First-principles data

r²SCAN+rVV10 gives PaZr4Ti2MoSe16 (C2/m, monoclinic) a mass density of 5.67 g/cm³, a signed distance to the hull of all other phases (positive above) of 45 meV/atom and a cohesive energy of the solid of 5.09 eV atom⁻¹. r²SCAN+rVV10 gives Tl13Sb5O2 (P-1, triclinic) a mass density of 9.54 g/cm³, a signed distance to the hull of all other phases (positive above) of 12 meV/atom, a cohesive energy of the solid of 2.77 eV atom⁻¹ and a D(EF) of 0.10 per eV per atom. As measured, In11Sn5.5S22 (alloy) has a density of 4.98 g/cm³ (single crystal, experimental density). DFT (r2SCAN) predicts that In2SnS4 (Pnma, orthorhombic) has a mass density of 5.05 g/cm³ and a cohesive energy of the solid of 3.50 eV atom⁻¹. DFT (r2SCAN) gives La2Ru5Ga2 (R-3m) a mass density of 9.44 g/cm³, a signed distance to the hull of all other phases (positive above) of 102 meV/atom, a cohesive energy of the solid of 5.30 eV atom⁻¹ and a D(EF) of 0.83 per eV per atom. r²SCAN+rVV10 predicts that Si2Se3S (P2_1, monoclinic) has a mass density of 3.48 g/cm³, a signed distance to the hull of all other phases (positive above) of 5 meV/atom and a cohesive energy of the solid of 4.02 eV atom⁻¹. DFT (r2SCAN) gives Ca2Zr10Bi2N5 (I-4m2, tetragonal) a mass density of 6.75 g/cm³, a signed distance to the hull of all other phases (positive above) of 22 meV/atom, a cohesive energy of the solid of 6.00 eV atom⁻¹ and a D(EF) of 0.47 per eV per atom. DFT (r2SCAN) gives RhIr2S4 (C2/m) a mass density of 9.08 g/cm³, a signed distance to the hull of all other phases (positive above) of 19 meV/atom, a cohesive energy of the solid of 4.99 eV atom⁻¹ and a D(EF) of 0.20 per eV per atom. DFT (r2SCAN) predicts that Sc2Zr2Tl2C3 (R-3m) has a mass density of 7.67 g/cm³, a cohesive energy of the solid of 5.87 eV atom⁻¹ and a D(EF) of 0.381 per eV per atom. DFT (r2SCAN) predicts that BeGa2GeAs4 (I-42m, tetragonal) has a mass density of 5.08 g/cm³, a signed distance to the hull of all other phases (positive above) of 10 meV/atom and a cohesive energy of the solid of 3.43 eV atom⁻¹. r²SCAN+rVV10 predicts that RbAgTe (P-1, triclinic) has a mass density of 5.04 g/cm³, a signed distance to the hull of all other phases (positive above) of 39 meV/atom and a cohesive energy of the solid of 2.86 eV atom⁻¹. DFT (r2SCAN) predicts that KCdVO4 (Cmcm) has a mass density of 4.32 g/cm³, a signed distance to the hull of all other phases (positive above) of 24 meV/atom and a cohesive energy of the solid of 4.76 eV atom⁻¹. DFT (r2SCAN) gives Mg5Pd6Si (Cmmm, orthorhombic) a mass density of 7.13 g/cm³, a signed distance to the hull of all other phases (positive above) of 10 meV/atom, a cohesive energy of the solid of 3.85 eV atom⁻¹ and a D(EF) of 0.37 per eV per atom. DFT (r2SCAN) gives Ni3In2Ge (P6/mmm, hexagonal) a mass density of 8.25 g/cm³, a signed distance to the hull of all other phases (positive above) of 74 meV/atom, a cohesive energy of the solid of 3.94 eV atom⁻¹ and a D(EF) of 0.43 per eV per atom. r²SCAN+U gives SrCu7W8O32 (C2, monoclinic) a mass density of 7.71 g/cm³ and a signed distance to the hull of all other phases (positive above) of 45 meV/atom. r²SCAN+rVV10 gives Ag3(BF4)Te (P2_13, cubic) a mass density of 6.11 g/cm³, a signed distance to the hull of all other phases (positive above) of 0 meV/atom and a cohesive energy of the solid of 4.15 eV atom⁻¹. DFT (r2SCAN) gives FePtP6 (C2/m, monoclinic) a mass density of 5.88 g/cm³, a signed distance to the hull of all other phases (positive above) of 6 meV/atom and a cohesive energy of the solid of 4.35 eV atom⁻¹. DFT (r2SCAN) gives NaSc5Ir4Ag2 (P4/nmm, tetragonal) a mass density of 9.37 g/cm³, a signed distance to the hull of all other phases (positive above) of 23 meV/atom, a cohesive energy of the solid of 5.42 eV atom⁻¹ and a D(EF) of 0.28 per eV per atom. DFT (r2SCAN) predicts that Ca2Ge (P-62m, hexagonal) has a mass density of 3.02 g/cm³, a signed distance to the hull of all other phases (positive above) of 43 meV/atom and a cohesive energy of the solid of 3.36 eV atom⁻¹. DFT (PBEsol) gives CsTi4Mo6In4 (P4/mmm, tetragonal) a mass density of 6.96 g/cm³, a signed distance to the hull of all other phases (positive above) of 117 meV/atom and a D(EF) of 0.65 per eV per atom. r²SCAN+rVV10 predicts that SnGeO2F4 (P-1, triclinic) has a mass density of 5.31 g/cm³, a signed distance to the hull of all other phases (positive above) of 76 meV/atom and a cohesive energy of the solid of 4.37 eV atom⁻¹. revTPSS gives TiTaMo4 (P4/mmm, tetragonal) a mass density of 10.75 g/cm³ and a D(EF) of 0.58 per eV per atom. r²SCAN+rVV10 gives MgCdAsCl (I2_12_12_1, orthorhombic) a mass density of 3.72 g/cm³, a signed distance to the hull of all other phases (positive above) of 176 meV/atom and a cohesive energy of the solid of 2.77 eV atom⁻¹. DFT (r2SCAN) predicts that Cu6Ge (R-3m, rhombohedral) has a mass density of 8.97 g/cm³, a signed distance to the hull of all other phases (positive above) of 35 meV/atom, a cohesive energy of the solid of 3.86 eV atom⁻¹ and a D(EF) of 0.27 per eV per atom. r²SCAN+U predicts that Fe2Si2O7 (C2/m) has a mass density of 3.94 g/cm³ and a signed distance to the hull of all other phases (positive above) of 42 meV/atom. DFT (r2SCAN) predicts that Sc2TeS (R-3m, rhombohedral) has a mass density of 4.87 g/cm³, a cohesive energy of the solid of 5.03 eV atom⁻¹ and a D(EF) of 0.389 per eV per atom. DFT (r2SCAN) predicts that K3GaWN4 (Pnna, orthorhombic) has a mass density of 4.22 g/cm³, a signed distance to the hull of all other phases (positive above) of 116 meV/atom and a cohesive energy of the solid of 4.10 eV atom⁻¹. DFT (r2SCAN) predicts that ZrIrGa2 (Cmcm) has a mass density of 10.57 g/cm³, a cohesive energy of the solid of 5.39 eV atom⁻¹ and a D(EF) of 0.373 per eV per atom. DFT (r2SCAN) gives SrB2S4 (P2_1/c, monoclinic) a mass density of 2.97 g/cm³, a signed distance to the hull of all other phases (positive above) of -18 meV/atom and a cohesive energy of the solid of 4.81 eV atom⁻¹. DFT (r2SCAN) predicts that Ta2Al4C5 (R-3m, rhombohedral) has a mass density of 7.13 g/cm³, a signed distance to the hull of all other phases (positive above) of 44 meV/atom, a cohesive energy of the solid of 6.56 eV atom⁻¹ and a D(EF) of 0.13 per eV per atom. DFT (r2SCAN) gives Na2CaNi (Cmcm, orthorhombic) a mass density of 2.00 g/cm³, a signed distance to the hull of all other phases (positive above) of 57 meV/atom, a cohesive energy of the solid of 2.22 eV atom⁻¹ and a D(EF) of 0.54 per eV per atom. r²SCAN+rVV10 gives Al3AsP2 (Imm2, orthorhombic) a mass density of 2.85 g/cm³, a signed distance to the hull of all other phases (positive above) of 3 meV/atom and a cohesive energy of the solid of 4.26 eV atom⁻¹. r²SCAN+rVV10 predicts that NaMgScGe2Se6 (P312, trigonal) has a mass density of 4.24 g/cm³, a signed distance to the hull of all other phases (positive above) of 16 meV/atom and a cohesive energy of the solid of 3.92 eV atom⁻¹.